First-principles data

Within PBEsol, a (100)-oriented surface of orthorhombic Nb$_{3}$MoRu$_{2}$ in Cmmm (8.9 Å film) is found to have a density of states within about 0.2 eV of the Fermi energy of 0.924 states/eV per atom.